With r2SCAN+rVV10, we obtain for NbWS2Se2 [P-6m2] (remark: doubtful) a density of states within about 0.4 eV of the Fermi energy of 0.365 states/eV per atom.
Calculations on TiNbO4 [I-4m2] with GGA-PBEsol yield a net magnetic moment μ of 0.09 μB/atom.
Calculations on As(S) in chalcopyrite silver aluminum disulfide (1 in 16) with GGA-PBEsol yield a calculated largest eigenvalue gap in the neighborhood of the Fermi level of 1.211 eV and a calculated HOMO-LUMO energy gap ΔEHL of 0.164 eV. Measurements on undoped AgAlS2 (chalcopyrite, I-42d) find a band gap of 3.13 eV.
With GGA-PBEsol, we obtain for a (111)-oriented surface of vacancy-ordered double perovskite cesium hexachloroplumbate(IV) (18.8 Å film) (remark: doubtful: it includes the strain energy of another functional's geometry) a surface energy γ of 0.06 J/m^2.
Calculations on Ga10AlSbP12 [P1] with PET-OMAD-S (machine-learned potential) yield a Hill shear modulus of 27.22 GPa, a Hill Young's modulus EH of 72.65 GPa, a maximum zone-centre vibrational frequency of the computational cell of 435.6 cm⁻¹, a mixing enthalpy with respect to Cm Ga5AlP6 and Cm Ga5SbP6 of 6.779 meV/atom, a Poisson's ratio (Voigt–Reuss–Hill average) of 0.335 and an aggregate compressional wave velocity VP of 5.190 km/s.
Calculations on the KNaTe(001) surface [Pnma] (4.7 Å film) with HSE06@PBE yield a calculated band gap of 2.50 eV.
With GGA-PBE, we obtain for the ordered Mg0.25Zn0.75O(010) surface [Amm2] (11.9 Å film) a surface energy γ of 2.55 J/m^2.
With PET-MAD-S 1.6 (machine-learned potential), we obtain for In4Ga2As2PSb3 [C2] a Hill shear modulus of 27.20 GPa, a Hill Young's modulus EH of 69.40 GPa, a maximum zone-centre vibrational frequency of the computational cell of 315.1 cm⁻¹, a mixing enthalpy with respect to C2 In4Ga2P3Sb3 and C2 In4Ga2As3Sb3 of -0.882 meV/atom, a Poisson's ratio (Voigt–Reuss–Hill average) of 0.276 and a Vickers hardness predicted by an empirical model of 4.108 GPa.
With GGA-PBEsol, we obtain for In2GaAs3 [P3m1] a volume per atom of 26.4 A^3/atom.
With GGA-PBEsol, we obtain for the TaNb2N3(10-10) surface [R32] (8.8 Å film) a WF of 4.20 eV.
Calculations on Sn(Ta) in bcc tantalum metal (1 in 32) with GGA-PBE yield a unit-cell parameter a of 3.325 Å, an average distance from the impurity site to the 8 nearest atoms of 2.943 Å and a relative change in volume per atom of 0.491 %.
Calculations on a 2D sheet of PAsO4 [Pnma] (1 layer) with r2SCAN+D3(BJ) yield an E_vac − E_VBM of 9.13 eV.
Calculations on the tetragonal germanium(IV) sulfide(110) surface [I-42d] (9.8 Å film) with HSE06@PBE yield a calculated band gap of 3.10 eV. When bulk GeS2 (phase not stated) is measured, the band gap is 3.4 eV.
Calculations on the AlB2P3(11-20) surface [P3m1] (6.8 Å film) with HSEsol yield an E_vac − E_VBM of 5.85 eV.
With GGA-PBEsol, we obtain for SrPbHfTiO6 [Pmmm] a direction-averaged hole mass mh (harmonic mean) of 0.488 m_0.
Calculations on a slab model of the (100) surface of RuNi (about 8 Å thick ({111} on the underlying cubic axes), with Co for the outermost Ni) with revPBE yield a density of states within about 0.2 eV of the Fermi energy of 1.393 states/eV per atom, a near-EF spin polarization of -21.65 % and a highest spin moment of any atom of 1.484 Bohr magnetons.
Calculations on a sheet of Bi2Br2ClI3 with revPBE+D3(BJ) (remark: doubtful) yield a conduction band minimum below the vacuum level of 4.03 eV.
Calculations on antifluorite Li2Se [Fm-3m] with GW (G0W0 from PBE) yield a calculated band gap of 4.36 eV.
With GGA-PBE, we obtain for As(Sn) (site 1 of 2) in Cu3Sn2Bi [P-3m1] (25% As) a unit-cell parameter a of 4.219 Å, a c of 15.42 Å, an average distance from the impurity site to the 6 nearest atoms of 2.716 Å and a relative change in volume per atom of -2.427 %.
Calculations on a neutral C vacancy in Ti3AlC [Pm-3m] (40-atom cell, from the pure elements) with LAK (remark: doubtful: it includes the strain energy of another functional's geometry) yield a defect formation enthalpy ΔHf of 2.13 eV.
With GGA-PBE, we obtain for the MgCd2Se3(10-10) surface [P63mc] (11.3 Å film) an average distance from each atom to its closest neighbor of 2.598 Å, a slab thickness d between the centres of the outermost atoms of 9.392 Å and a minimum interatomic distance of 2.482 Å.
With SevenNet-l3i5 (machine-learned potential), we obtain for TiMoCoAu [P4mm] a volume per atom of 15.1 A^3/atom.
With MACE-MPA-0 (machine-learned potential), we obtain for the ScHf4N5(001) surface [I4/m] (4.5 Å film) a surface energy γ of 1.32 J/m^2.
Calculations on Ga6P3Sb2As [Pm] with r²SCAN yield a direction-averaged hole mass mh (harmonic mean) of 0.141 m_0 and a mixing enthalpy with respect to Pm Ga2PAs and Pm Ga2PSb of 15.55 meV/atom.
With GGA-PBEsol, we obtain for L12 Pt3In a unit-cell parameter a of 3.988 Å. As measured, it has a = 3.99 Å (Cu3Au type).
With DFT-LDA, we obtain for Au2Hg6SO3 [Pmm2] a density of states within about 0.4 eV of the Fermi energy of 0.357 states/eV per atom.
With GGA-PBE, we obtain for OsFe2NiB4 [Pm] an E_form of -0.26 eV/atom.
Calculations on neutral V(B) (site 1 of 3) in AlB5N6 [R3] (48-atom cell) with GGA-PBE yield a calculated largest eigenvalue gap in the neighborhood of the Fermi level of 4.657 eV and a calculated HOMO-LUMO energy gap ΔEHL of 0.000 eV.
With WC, we obtain for the (100) surface of KAuS [Cmcm] (6.3 Å film) a surface energy γ of 0.27 J/m^2.
With GGA-PBE, we obtain for a neutral Pt vacancy (next to 4 Pd and 8 Pt) in LiPt6Pd [P4/mmm] (32-atom cell) a density of states within about 0.4 eV of the Fermi energy of 1.107 states/eV per atom.
With r²SCAN, we obtain for neutral Zr(Hf) (site 2 of 2) in ordered Hf0.75Zr0.25N [P4/mmm] (32-atom cell, from the pure elements) (remark: doubtful: two programs disagree under PBEsol) a defect formation enthalpy ΔHf of -0.02 eV.
With GGA-PBE, we obtain for C(N) (next to 1 Ge and 3 Zn) in zinc germanium nitride [R3m] (under -0.8% of biaxial strain in the (0001) plane (on the ordered crystal's own axes), 1 in 14) (remark: doubtful: the moment doesn't fit the electron count, so bands are partly filled on this k-mesh) a net μ_spin per cell of 0.677 Bohr magnetons and a highest spin moment of any atom of 0.130 Bohr magnetons.